Calculated properties

Formula	Space group	Case	Method	Mean transverse strain [%]
VNbN2	P3m1	ε_[1-100] = -1%, uniaxial	PBE	0.392
In2Ga2AlAs5	R3m	+1% uniaxial strain along [1-100]	PBE	-0.240
In3Ga3AlSb7	R3m	-1% uniaxial strain along [0001]	PBE	0.224
In2Au	R3m	ε_[0001] = +1.5%, uniaxial	PBE	-0.954
ordered W0.25Mo0.75O2	P-6m2	ε_[1-100] = +2%, uniaxial	rev-vdW-DF2	-0.537
SnMgNa2	P6_3/mmc	ε_[0001] = +1%, uniaxial	PBEsol	-0.074
Co2PdMn	P4mm	ε_[001] = +1.5%, uniaxial	PBE	-0.731
alpha-beryllium oxide	-	ε_[0001] = +1.5%, uniaxial	PBEsol	-0.223
ordered MoSe1.5Te0.5	P3m1	ε_[11-20] = +1.2%, uniaxial	PBE+D3(BJ)	-0.229
ordered In0.75Ga0.25Sb	R3m	ε_[0001] = +2.25%, uniaxial	PBE	-0.478
ordered Ge0.25Si0.75	P3m1	ε_[0001] = +0.8%, uniaxial	PBE	-0.106
Cr2S3	R-3	+2.4% uniaxial strain along [0001]	LDA	-0.689
ordered Hf0.5Ti0.5Te2	P-3m1	ε_[11-20] = -1.5%, uniaxial	PBE+D3(BJ)	0.325
Ta3Nb2VN6	P-6	-1% uniaxial strain along [0001]	PBE	0.191
ordered Hf0.75Ti0.25W2	R3m	ε_[0001] = +1.6%, uniaxial	PBE	-0.458
Mo3WS4Te4	P3m1	ε_[11-20] = -0.75%, uniaxial	rev-vdW-DF2	0.153
GaIn2SbAs2	P3m1	ε_[0001] = +1.6%, uniaxial	PBEsol	-0.399
CdH2O2	P-3m1	+4.5% uniaxial strain along [11-20]	r2SCAN+rVV10	-1.497
PdIr2	I4/mmm	ε_[001] = -3%, uniaxial	PBE	1.013
Ni5Co6Rh	P3m1	ε_[0001] = -0.8%, uniaxial	PBE	0.196
AlIn2Sb3	P3m1	ε_[11-20] = -2%, uniaxial	LDA	0.555
TaHf3Se7Te	P3m1	ε_[0001] = -1.5%, uniaxial	rVV10	0.198
BiGaFe3Mn3	P-6m2	ε_[0001] = -3%, uniaxial	PBE	0.956
Ni4PtPd2Fe	P4mm	ε_[001] = +2.25%, uniaxial	PBE	-0.841
wurtzite aluminum nitride	-	ε_[11-20] = +1.5%, uniaxial	PBEsol	-0.394
B2NP	P3m1	ε_[1-100] = -0.5%, uniaxial	PBEsol	0.067
TaLiF3	P6_3/mmc	ε_[1-100] = -1.6%, uniaxial	PBEsol	0.724
Nb5ZrCN5	P4mm	ε_[001] = +0.8%, uniaxial	PBEsol	-0.152
AgAl	R-3m	+1.6% uniaxial strain along [0001]	PBE	-0.475
Sn2Cu5Ag	Pm	ε_[001] = +2.4%, uniaxial	LDA	-0.968
ZrN	P63/mmc	-0.75% uniaxial strain along [11-20]	LDA	0.169
AgIn	P-6m2	+1.5% uniaxial strain along [11-20]	PBE	-0.482